Relaxed structures from a DFT study of the reaction SiH3CH3* → SiH2CH3* + H* on Si-terminated PtSi(011) (axes b < a < c) precovered with 15.8 Si per nm²

They can include metastable forms and reference structures, such as a clean host or a free molecule. Learned potentials proposed many of the starting structures, and made any amorphous part.

A slab (Pt48Si73), relaxed in rev-vdW-DF2 with the first 48 atoms held:
121
Lattice="13.2958 0 0 -5.9615 11.8844 0 0 0 27.5" pbc="T T F"
Si 6.135 1.099 6
Si 12.101 1.52 6
Si 1.321 4.07 6
Si 7.286 4.491 6
Si -3.494 7.041 6
Si 2.472 7.462 6
Si 4.988 10.012 6
Si -2.342 10.433 6
Pt 3.877 0.831 6.859
Pt 8.06 2.352 6.859
Pt -0.938 3.802 6.859
Pt 3.245 5.323 6.859
Pt 7.544 6.773 6.859
Pt -1.569 8.294 6.859
Pt 2.729 9.744 6.859
Pt 6.912 11.265 6.859
Pt 10.164 0.376 7.21
Pt 1.167 1.826 7.21
Pt 5.35 3.347 7.21
Pt 9.648 4.797 7.21
Pt 0.535 6.318 7.21
Pt 4.834 7.768 7.21
Pt -4.279 9.289 7.21
Pt 0.019 10.739 7.21
Si 7.906 0.108 8.069
Si 10.422 2.658 8.069
Si 3.091 3.079 8.069
Si 5.607 5.629 8.069
Si -1.723 6.051 8.069
Si 0.793 8.601 8.069
Si 6.758 9.022 8.069
Si -4.021 11.572 8.069
Si 4.608 0.151 9.099
Si 7.124 2.701 9.099
Si -0.206 3.122 9.099
Si 2.31 5.672 9.099
Si 8.275 6.093 9.099
Si -2.505 8.643 9.099
Si 3.461 9.065 9.099
Si 5.977 11.615 9.099
Pt 0.567 0.984 9.958
Pt 4.866 2.433 9.958
Pt 9.049 3.955 9.958
Pt 0.051 5.405 9.958
Pt 4.234 6.926 9.958
Pt 8.533 8.376 9.958
Pt -0.58 9.897 9.958
Pt 3.719 11.347 9.958
Pt 6.969 0.468 10.331
Pt 11.148 1.96 10.278
Pt 2.122 3.408 10.304
Pt 6.353 4.926 10.289
Pt -2.676 6.377 10.317
Pt 1.505 7.907 10.312
Pt -3.311 10.864 10.278
Pt 5.827 9.374 10.384
Si 2.897 1.281 11.059
Si -1.91 4.248 11.118
Si 4.101 4.65 11.103
Si 6.587 7.219 11.139
Si 1.766 10.208 11.108
Si 8.885 1.723 11.22
Si -0.754 7.648 11.176
Si 7.737 10.632 11.255
Si -0.36 1.247 12.239
Si 5.597 1.72 12.216
Si 0.72 4.636 12.198
Si 3.284 7.209 12.199
Si 9.283 7.576 12.196
Si -1.513 10.21 12.2
Si 4.43 10.544 12.21
Si 8.126 4.245 12.277
Pt 10.592 0.935 12.935
Pt 0.95 6.88 13.028
Pt -3.878 9.84 12.971
Pt 1.574 2.565 13.11
Pt 5.826 3.993 13.088
Pt 0.456 11.494 13.099
Pt 3.604 0.442 13.174
Pt 10.081 5.504 13.174
Pt 5.23 8.464 13.214
Pt -1.179 3.407 13.299
Pt 3.097 4.982 13.286
Pt 2.487 9.334 13.254
Pt 7.322 6.448 13.362
Pt -1.669 8.056 13.441
Pt 7.91 2.064 13.547
Pt 6.806 10.982 13.659
Si 3.884 2.743 14.054
Si -0.941 5.748 14.191
Si 4.957 6.188 14.187
Si 7.628 8.723 14.217
Si 2.761 11.67 14.173
Si 9.911 3.233 14.305
Si 0.246 9.332 14.254
Si 1.416 0.436 14.38
Si 11.303 0.287 15.331
Si -3.219 9.352 15.427
Si 1.249 6.38 15.498
Si -0.125 11.745 15.512
Si -2.493 11.564 15.633
Si 6.381 2.328 15.744
Si -1.155 2.482 15.669
Si 1.22 2.673 15.678
Si 6.501 4.874 15.7
Si 10.244 5.486 15.74
Si 4.546 8.363 15.666
Si 2.188 8.58 15.732
Si 2.83 4.708 15.828
Si 8.148 6.538 15.792
Si -1.333 8.177 16.07
Si 6.236 10.017 16.061
Si 8.583 1.833 16.222
Si 4.047 2.666 16.428
Si 3.299 11.467 16.474
Si 4.679 6.168 16.642
Si -0.853 5.947 16.729
Si 8.174 8.717 16.702
Si 10.271 3.392 16.847
Si 0.386 9.735 16.754
Si 2.36 1.118 17.164
